DFT results

Calculations on a (0001) slab of BiSb₃Te₃ (R-3m) with r2SCAN+rVV10 yield a vacuum work function of 4.5 eV. Calculations on a (311) slab of Ta₂Ni₂₁B₆ (Fm-3m) (treated as non-magnetic) with r²SCAN yield a vacuum work function of 4.9 eV. Calculations on a (201) slab of Ag₃Cu₄O₈ (P-1) with r²SCAN yield a vacuum work function of 6.2 eV. With r²SCAN, we obtain for a (112) slab of V₃Ni₁₀Si (C2/m) a vacuum work function of 4.9 eV. Calculations on the (310) surface of Zr3In (Pm-3n) with r²SCAN yield a vacuum work function of 3.6 eV. Calculations on a (201) slab of FeBe (P4/mmm) with r²SCAN yield a vacuum work function of 4.6 eV. With r²SCAN, we obtain for the (110) surface of Sc2InGe2 (P4/mbm) a vacuum work function of 3.8 eV. Calculations on a (112) slab of Fe₂MnAl (I4/mmm) with r²SCAN yield a vacuum work function of 4.7 eV. With PBEsol, we obtain for the (001) surface of LaIr2Si2 (I4/mmm) (another cut) a vacuum work function of 2.4 eV. With r²SCAN, we obtain for a (103) slab of VNi₂Be (P4/mmm) (treated as non-magnetic) a vacuum work function of 4.8 eV. With r²SCAN, we obtain for a (130) slab of HfTi₂Si₆ (Cmcm) a vacuum work function of 4.3 eV. Calculations on a (710) slab of NiP (Cmc2₁) (treated as non-magnetic) with r²SCAN yield a vacuum work function of 5.2 eV.